When CaYNiFeO6 (Pc) is calculated with r²SCAN+U, the hole mass in the lightest direction is 0.34 mₑ, the hole mass in the heaviest direction is 0.80 mₑ, the density-of-states mass of the holes is 0.71 mₑ, the holes' distance to the next band at their edge is 0.06 eV, the holes' least distance to the next band, among the states near their edge is 0.00 eV and the distance from the holes' edge to the other spin's is 0.71 eV.